DFT results

According to ωB97X-D3(BJ) (ωB97X-V for some structures), the gas-phase abstraction Ni(tmeda)Cl2 + OH → Ni(CH3N(CH2)CH2CH2N(CH3)CH3)Cl2 + H2O (tmeda: tetramethylethylenediamine) (remark: spin-contaminated) has an activation entropy at 298 K and 1 bar (from separated reactants, doublet path) of -169.3 J/(mol K) and a zero-point contribution to the activation enthalpy (from separated reactants, doublet path) of -0.2 kJ/mol.
According to DFT-LDA, monolayer SiTe in the SnS structure (initialized with a polar distortion and relaxed) (remark: not checked against measurements; another form is lower than the polar one) has a valence band maximum relative to the vacuum above of -3.726 eV and a conduction band minimum relative to the vacuum above of -3.553 eV.
At the LAK with a full core hole on r2SCAN geometries level, an O atom (neighbours Ga at 1.89 Å (which has 4 O), Ga at 1.91 Å (4 O), Ga at 1.91 Å (4 O)) in amorphous oxide of Ga and Zn in the atomic ratio 5:1 (non-defective cell, melt-quench realization 4, spectrum broadened by 1 eV, photon energies calibrated using the experimental ZnO peak) (remark: such values missed their lab check; a learned potential made the glass) shows an onset of the O K-edge absorption (where the cross-section reaches 0.25 Mb) of 533.37 eV, a centroid of the O K-edge absorption (over 528 to 548 eV) of 538.52 eV, a peak energy of the O K-edge absorption (1st of 3 peaks) of 534.6 eV, a peak energy of the O K-edge absorption (2nd of 3 peaks) of 537.1 eV and a peak energy of the O K-edge absorption (3rd of 3 peaks) of 545.6 eV.
According to rev-vdW-DF2, O₂ on the Ru(101̄5) surface at a 2,4-dimethylpentadienyl precoverage of 1.2 nm⁻² (1.69 nm² cell, dmpd: 2,4-dimethylpentadienyl) (remark: this method missed its lab check on clean surfaces; an adsorbed state may be short-lived; it may split as it lands) has an adsorption energy (negative if bound) of -2.89 eV.
According to r2SCAN+rVV10, the reaction Al-O + H2 → Al-H + H-O of one molecule with one Al-O bond in non-crystalline Zr₂Al₂O₇ (for a representative 1.73 Å bond between the Al under attack (bound to 4 O) and the leaving-group O (bound to 2 Al and 1 Zr, at 117° and 130° to the bond)) (remark: a learned potential made the glass; other bonds change too) has a zero-point correction to the energy of the molecule beside the bond before it reacts (relative to the free gas and the empty glass) of 0.23 eV.
According to HSE, interstitial B in BN (F-43m) (net spin 0 μB at charge +1 and 1 μB at charge 0, in a metastable form at charge 0) (remark: such energies were too low in their lab check) has a vertical emission energy if radiative (electron capture at charge +1) of 0.82 eV, a vertical photoionization energy (electron release from charge 0) of 2.12 eV, a vertical emission energy if radiative (hole capture at charge 0) of 3.67 eV and a vertical photoionization energy (hole release from charge +1) of 4.97 eV.
At the PBEsol + non-self-consistent spin-orbit coupling on rescaled r2SCAN geometries level, a free-standing 1.08 nm thick (100) film of PtAl2 (Fm-3m) (7 atomic layers, both faces Al-terminated, 300 K, current along [011]) (remark: not checked against measurements) shows a ballistic conductance per width (Fermi level shifted by -0.2 eV) of 8.36 G₀/nm, a ballistic conductance per width (Fermi level shifted by -0.1 eV) of 9.03 G₀/nm, a ballistic conductance per width (Fermi level shifted by +0.1 eV) of 7.96 G₀/nm and a ballistic conductance per width (Fermi level shifted by +0.2 eV) of 8.53 G₀/nm.
According to r²SCAN, P at an interstitial site (Pᵢ) in orthorhombic Si₂Ti (Cmcm) (other low-lying configuration, P substitutes for a kicked-out Si, 3 Si and 4 Ti nearest neighbours, Si sublattice distorted, 0.35 Å off nearest ideal Si site) (remark: rough, from a coarse k-mesh) has a relaxation volume of 19.9 Å³.
At the r2SCAN+rVV10 level, one V atom on free-standing monolayer 1H-WSe2 with a vacancy of one W and three of its Se neighbours (cut from the upper face) (where it lands from above) (remark: this method missed its lab check) shows a height above the sheet's mid-plane of -0.15 Å.
At the rev-vdW-DF2 on r2SCAN+rVV10 geometries level, the reaction Si-O + CH3OH → Si-OCH3 + H-O of one molecule with one Si-O bond in non-crystalline La₂Si₂O₇ (at one 1.63 Å bond picked for a low transition state and for a low product, with the attacked Si bonded to 4 O, and the leaving O to 1 Si and 2 La at angles of 100° and 130° to the bond) (remark: barely checked against measurements; a learned potential made the glass; other bonds change too; probably about 0.2 eV too low, to judge by coupled cluster on molecules; the search is unsure in glasses with a metal; the highest of 2 saddles; includes a lasting rearrangement of the glass) shows a transition-state energy (relative to the free gas and the empty glass) of 0.15 eV.
According to PW6B95-D3(BJ)//ωB97X-D3(BJ), the reaction of SiH₃OCH₃ with H₂ to form SiH₄ and CH₃OH in the gas phase has a reaction enthalpy at 298 K of 74.9 kJ/mol.
At the r²SCAN level, the S-Sc pair (SN–ScAl) in AlN (charge +1, atom: Al with 3 N at 1.85 to 1.86 Å and 1 S at 2.20 Å, 2.2 Å from the defect) shows a Bader charge of Al (ground state) of 2.38 e and a change in the Bader charge of Al (from the perfect crystal) of -0.02 e.
At the HSE06 ΔSCF on r2SCAN geometries level, Sc on Ti's site in tetragonal SrTiO3 (I4/mcm) (charge -1, atom: O with 1 Ti at 1.88 Å, 1 Sc at 2.04 Å and 4 Sr at 2.66 to 2.88 Å, 2.0 Å from the defect) (remark: such values missed their lab check) shows a core-level O 1s binding-energy shift (relative to the same site in the perfect crystal) of -0.12 eV and a core-level O 1s binding-energy shift (relative to the mean over O's sites in the perfect crystal) of -0.11 eV.
At the r2SCAN on HSE06 geometries level, Al on Si's site next to Ti on Hf's site in HfSiO4 (I41/amd) (charge +1, spin 1, about C1 symmetry, nucleus: Ti with 8 O at 1.94 to 2.35 Å, part of the defect, 4.49 Å from the atom with the most spin) (remark: not checked against measurements; the sign means little, as η is near 1) shows a quadrupole coupling eQVzz/h of ⁴⁷Ti of -39.6 MHz.
According to r2SCAN-D4/SMD//B3LYP-D4, HF₂⁻ attack, with NH₄⁺, on the Si-Si bond of SiH-Si in water, at a corner site of a ten-atom Si cluster capped with H that models a Si(111) surface (3 additional explicit water molecules, 1 M preassociated etchant, associative pathway) (remark: this method missed its lab check) has a Gibbs energy of the reactant complex relative to the separated reactants (25 °C) of 31.4 kJ/mol, a Gibbs energy of the first transition state relative to the separated reactants (Si-F forms and 2 H transfers, 25 °C) of 74.7 kJ/mol, a Gibbs energy of the first intermediate relative to the separated reactants (adduct, 25 °C) of 71.3 kJ/mol, a Gibbs energy of the second intermediate relative to the separated reactants (with the bond broken and a new group on the center, 25 °C) of 109.8 kJ/mol, a Gibbs energy of the third transition state relative to the separated reactants (2 H transfers, 25 °C) of 112.2 kJ/mol and a Gibbs energy of the product complex relative to the separated reactants (25 °C) of -24.0 kJ/mol.
At the HSE level, a Fe substitutional on Zr (FeZr) in monoclinic O₂Zr (net spin moment: 6 μB for charge +2, 5 μB for charge +1) (remark: such values missed their lab check) shows an effective phonon energy (charge +2, along the +2/+1 configuration coordinate) of 34 meV, a relaxation energy (charge +1, from the geometry of charge +2) of 1.20 eV, a Huang Rhys factor (charge +1, from the geometry of charge +2) of 27, an effective phonon energy (charge +1, along the +2/+1 configuration coordinate) of 38 meV and an emission width at 0 K (electron capture at charge +2) of 0.54 eV.